the reaction Ru(cyclo[CCHCHCHCH])* → Ru* + cyclo[CCHCHCHCH]* on Ru(10-15)
functional: rev-vdW-DF2
d(Ru–C) at the transition state for the bond being cleaved: 2.51 Å
magnitude of the imaginary frequency at the transition state in the rigid-slab approximation: 117 cm⁻¹
total net Bader charge of the adsorbed species in the TS geometry: -0.42 e
ZPE correction to the forward barrier: 0.00 eV